Computed values

r²SCAN predicts that orthorhombic Au$_2$YLa$_3$ [No. 26] has an optical dielectric constant (real part, 633 nm) of -6.7 and an ε$_2$ at 633 nm of 21.

r²SCAN predicts that tetragonal AlPd$_2$Sc$_3$ [No. 123] has an optical dielectric constant (real part, 633 nm) of -3.5 and an ε$_2$ at 633 nm of 13.

r2SCAN+rVV10 predicts that Sr2NiIrGe2 [Ibam] has an optical dielectric constant (real part, 633 nm) of -2.7 and an ε$_2$ at 633 nm of 12.

r²SCAN gives cubic Mg$_{24}$Ho$_5$ [No. 217] an optical dielectric constant (real part, 633 nm) of -18 and an ε$_2$ at 633 nm of 17.

r²SCAN gives Sc3TiRu4 [P4/mmm] an optical dielectric constant (real part, 633 nm) of 7.2 and an ε$_2$ at 633 nm of 17.

r²SCAN gives tetragonal FeMnTi$_2$ [No. 123] an optical dielectric constant (real part, 633 nm) of 3.7 and an ε$_2$ at 633 nm of 16.

r²SCAN predicts that orthorhombic Al$_4$Au$_4$La$_3$ [No. 71] has an optical dielectric constant (real part, 633 nm) of -2.8 and an ε$_2$ at 633 nm of 12.

r²SCAN gives tetragonal SnGa$_3$Ag$_{12}$ [No. 123] an optical dielectric constant (real part, 633 nm) of -20 and an ε$_2$ at 633 nm of 5.4.